r2SCAN run on amorphous InGaZnO4 quenched at 270 K/ps, In atom (neighbours O at 2.03, 2.06, 2.11 and 2.13 Å; nearest metal Zn at 3.09 Å; 7.7 Å from the defect) at an O vacancy holding one H (charge 0; as H on metal; the missing O was bonded to 1 In and 2 Ga; nearest metals Ga at 1.7 Å, Ga at 1.7 Å, Zn at 2.9 Å, In at 3.4 Å and Zn at 3.5 Å) (remark: a learned potential made the glass; this form is never the stable one in HSE06) finished: integrated s spin density within the atom's PAW sphere = 0.003 electrons, on-site p spin magnetisation within the PAW radius = 0.003 electrons, atomic d spin population ρ_d within the PAW radius = 0.001 electrons
HSE06 ΔSCF on r2SCAN+rVV10 geometries run on bare AlN(10-10), C atom (bonded to 2 F, and to N and Al of the surface) of intact adsorbed CF2, coverage 1.08 per nm² (remark: its lab check passed, but had no case like this; at best metastable, as a reacted form is lower) finished: C 1s binding energy (referenced to the vacuum level of the adsorbate-free surface, calibrated to one measured line) = 293.31 eV
r2SCAN ΔSCF run on In-Zn-O in the amorphous phase (In:Zn at. ratio 1:2), In atom (with a share of the trapped electrons; neighbours O at 2.07, 2.12, 2.21 and 2.25 Å; nearest metal Zn at 2.87 Å; 2.32 Å from the defect) at an O vacancy holding one H (charge -1; as H on metal; the missing O was bonded to 3 In and 1 Zn; nearest metals In at 2.2 Å, In at 2.2 Å, Zn at 2.3 Å, In at 2.3 Å and In at 3.1 Å) (remark: not checked against measurements; a learned potential made the glass; it may ionize in a larger cell; metals trap two of the electrons, and in HSE06 such forms are almost never as stable as charge +1; without the cell's charged background, about 0.2 eV higher per unit of positive charge) finished: E_B(In 3d) − ⟨E_B(In 3d, defect-free film)⟩ = -0.53 eV
optB88-vdW//rev-vdW-DF2 run on the reaction Co(CH3CH(CH3)NCHCNCH(CH3)CH3)* → Co* + CH3CH(CH3)NCHCNCH(CH3)CH3* on Co/Si-terminated CoSi(100) precovered with 12.8 Si per nm², 1.56 nm² cell (remark: this method puts whole depositions too far uphill; the surface itself rearranges; the layer rearranges into a higher form than its reference, and a lower one may exist) finished: reaction energy at infinite separation of the adsorbed species = -0.06 eV